DFT results

amorphous HfO2 with 6.7 OH per nm², reaction OctPO3H2* → OctPO3H2 at a full inhibitor layer of octylphosphonic acid (bound by OctPO3H2 + OH* → PC8H17O3* + H* + H2O; 5.0 per nm²), 1.19 nm² cell | optB88-vdW//r2SCAN+rVV10 (remark: r2SCAN+rVV10 missed its lab check on layers' densities and losses; one patch of a glass that a learned potential made) | reaction energy after desorption of the gaseous product: 2.66 eV
clean TiN(100), reaction Y(MeCp)3 → C18H20Y* + H* (by C-H scission, with the H going to the surface's N; Y(MeCp)3 = tris(methylcyclopentadienyl)yttrium), cell footprint 1.16 nm² | rev-vdW-DF2//r2SCAN+rVV10 (remark: not checked against measurements) | ΔE_r for forming the adsorbed products from the non-interacting reactants: -0.04 eV